At the DFT (LDA) level, tetragonal ordered Ga₀.₈Al₀.₂Sb (No. 119) shows an energy of formation of -0.16 eV per atom.
According to DFT (r2SCAN), CuF (I4/mmm) has an energy of formation of -1.04 eV per atom.